First-principles data

[r²SCAN] Ac2Pd6Si [P-3m1], (10-10) surface: surface energy = 1.08 J/m²